We ran optB86b-vdW on Zn4Ag4Bi3Sb (zinc silver bismuth antimonide) [I4mm, #107] and found that its calculated band gap is 0.00 eV.

When Ba2SrHf3O9 [P4/mmm] (at 1.5 GPa) is calculated with HSE06@PBE, the calculated band gap is 5.42 eV.

We ran PET-OMAD-S (machine-learned potential) on intermetallic GaScBi2 [Ama2, #40] (remark: without LO-TO splitting) and found that its maximum zone-center phonon frequency (no LO-TO splitting) is 204 cm-1.

When Cu2HgSnSSe3 [Cm, #8] is calculated with PET-OMat-S+D3(BJ) (machine-learned potential), the lowest ω_opt(Γ) (< 0 if imaginary) is 30.69 cm-1.